{"compound": "tetragonal La2Y2O", "space_group": "P4/mmm", "method": "DFT-r2SCAN", "calculated density [g/cm3]": 5.81, "energy relative to the most stable decomposition products [meV/atom]": 61, "atomisation energy per atom [eV/atom]": 5.02, "total DOS at the Fermi energy [per eV per atom]": 0.74}
{"compound": "tetragonal MgBeGe2P4", "space_group": "I-4", "method": "DFT-HSE06", "theoretical energy band gap [eV]": 1.93}
{"compound": "tetragonal Li4WO5", "space_group": "I4", "method": "DFT-r2SCAN", "phonon thermal conductivity κph in the direction where it is highest, from the Boltzmann equation with r2SCAN at 300 K [W/m-K]": 5.16}
{"compound": "hexagonal Sr3CrSe5", "space_group": "P63/mcm", "method": "DFT-r2SCAN", "absolute reflectance anisotropy between polarizations at 633 nm [points]": 5, "imaginary part of the interband dielectric function averaged over 800–2500 nm": 0.7, "⟨σ_abs⟩/V over the 700–1350 nm band for a small sphere in H₂O [μm² per μm³]": 8.0, "⟨σ_abs⟩/V over the 400–700 nm band for a small sphere in H₂O [μm² per μm³]": 9.3}
{"compound": "monoclinic As2S3", "space_group": "P21/c", "method": "DFT-r2SCAN", "remark": "the doped crystal may be unstable", "EPC constant λ at an n-type doping level of 0.05 electrons/atom (r2SCAN)": 1.98, "α²F-weighted log-average phonon energy from r2SCAN with 0.05 excess electrons per atom [meV]": 9.2, "Tc (anisotropic, r2SCAN, 0.05 e⁻/atom doping) [K]": 19.0, "r2SCAN superconducting transition temperature at a doping of 0.05 electrons per atom [K]": 19.1}
{"compound": "hexagonal MoRu7", "space_group": "P-6m2", "method": "DFT-r2SCAN", "G-modulus [GPa]": 197, "modulus of elasticity [GPa]": 493}
{"compound": "trigonal TlSn2Te3", "space_group": "P-3m1", "method": "r2SCAN+rVV10", "theoretical energy band gap [eV]": 0.00}
{"compound": "Sr4Zr3TiO12", "space_group": "P4/mmm", "method": "DFT-HSE06", "mean atomic volume [Å^3/atom]": 13.6}
{"compound": "Co(VO)2(PO4)2", "space_group": "P21/c", "method": "HSE06, on the structure from r2SCAN+U, of the electrons alone, at long wavelengths", "double refraction": 0.199, "optical index n": 1.907}
{"compound": "monoclinic GeSi2O6", "space_group": "C2", "method": "DFT-r2SCAN", "mean atomic volume [Å^3/atom]": 12.9}
{"compound": "cubic MgMo2O4", "space_group": "Fd-3m", "method": "r2SCAN+U", "E_f [eV/atom]": -2.25}
{"compound": "orthorhombic CaYO(BO3)", "space_group": "Pnma", "method": "DFT-r2SCAN", "G-modulus [GPa]": 50, "modulus of elasticity [GPa]": 129}